Simulation summary

Task: estimate the binary-encounter-Bethe (BEB) theory on G0W0 levels//ωB97X-D3(BJ) result for gaseous TaEtCl2 (name: dichloro(ethyl)tantalum) (remark: not checked against measurements; a ground state's spin is unsure).
Answer: peak electron-impact TICS 18.7 Å² and electron ionization (EI) cross-section peak energy 67 eV

Task: estimate the binary-encounter-Bethe (BEB) theory on G0W0 levels//ωB97X-D3(BJ) result for gaseous GeMe3(SMe) (name: (methanethiolato)trimethylgermane) (remark: this method missed its lab check).
Answer: peak electron-impact TICS 20.9 Å²

Q: What does binary-encounter-Bethe (BEB) theory on Hartree-Fock orbitals with an ωB97M-V threshold give for gaseous BMe2(tBu) (name: (tert-butyl)dimethylborane) (remark: this method missed its lab check)?
A: The peak electron-impact TICS is 18.5 Å².

Task: estimate the binary-encounter-Bethe (BEB) theory on Hartree-Fock orbitals with an ωB97M-V threshold result for gaseous SH(OiPr) (name: hydrido(isopropoxo)sulfur) (remark: this method missed its lab check).
Answer: peak electron-impact TICS 12.9 Å²

Task: estimate the binary-encounter-Bethe (BEB) theory on Hartree-Fock orbitals with an ωB97M-V threshold result for gaseous SbBr3 (name: antimony tribromide) (remark: this method missed its lab check).
Answer: peak electron-impact TICS 15.7 Å²

Task: estimate the binary-encounter-Bethe (BEB) theory on G0W0 levels//ωB97X-D3(BJ) result for gaseous CClI (name: chloroiodomethylene) (remark: this method missed its lab check).
Answer: peak electron-impact TICS 10.7 Å²